DFT results

low-density non-crystalline InGaZnO4 (mass density 5.53 g/cm³), Zn atom (neighbours O at 1.97, 2.00, 2.02, 2.08 and 2.27 Å; nearest metal Ga at 2.77 Å; 2.77 Å from the defect) at interstitial H (charge 0; as H on metal; nearest metals Zn at 1.8 Å, Zn at 1.8 Å, Zn at 2.8 Å, Ga at 3.1 Å and Ga at 3.1 Å) / HSE06 on r2SCAN geometries (remark: a learned potential made the glass; the structure isn't a minimum in HSE06; the isotropic part lacks core polarization; this form is never the stable one in HSE06) / isotropic ⁶⁷Zn hyperfine coupling: -8.7 MHz / principal ⁶⁷Zn hyperfine value (smallest in size): -8.2 MHz / principal ⁶⁷Zn hyperfine value (middle in size): -8.7 MHz / principal ⁶⁷Zn hyperfine value (largest in size): -9.2 MHz